Simulation summary

According to RPA@r2SCAN, Zn4CoY (#216) has an E_f of -0.19 eV atom⁻¹. At the DFT-PBEsol level, Ni2PtTiSi4 (#6) shows an E_f of -0.55 eV atom⁻¹. At the DFT (LDA) level, NiPtCoFe (#47) (remark: doubtful: it includes the strain energy of another functional's geometry) shows an E_f of -0.09 eV atom⁻¹. According to hybrid DFT (HSE06), Rh2W (#139) has an E_f of -0.21 eV atom⁻¹. At the LAK level, Ba2AgGa2O6 (C2/m) (remark: doubtful: it includes the strain energy of another functional's geometry) shows an E_f of -2.14 eV atom⁻¹. According to DFT (r2SCAN), Mo2Ga3Si (Fdd2) has an E_f of -0.04 eV atom⁻¹. At the r2SCAN+SOC level, C4H7BrINS2 (#9) (remark: doubtful: it includes the strain energy of another functional's geometry) shows an E_f of -0.17 eV atom⁻¹. According to DFT (r2SCAN), AlAu2Pd3 (#65) has an E_f of -0.47 eV atom⁻¹. According to DFT-PBEsol, Hf3Ta2AlC2 (P3m1) has an E_f of -0.53 eV atom⁻¹. At the DFT (LDA) level, Bi3Ba6O2 (#139) shows an E_f of -1.76 eV atom⁻¹. At the hybrid DFT (HSE06) level, TaFeSr2O6 (#225) (remark: doubtful: it includes the strain energy of another functional's geometry) shows an E_f of -2.84 eV atom⁻¹. According to N12, NbNaF3 (#74) (remark: doubtful: the cells may be in different spin or electronic states, so their differences needn't come from the stated change) has an E_f of -2.10 eV atom⁻¹.